Calculated properties

## LaPdSn2 (space group Cmcm, No. 63)
DFT (r2SCAN) results
formation energy from the elements: -0.9 eV per atom

## IrGeSe (space group P21)
DFT (r2SCAN) results
formation energy from the elements: -0.5 eV per atom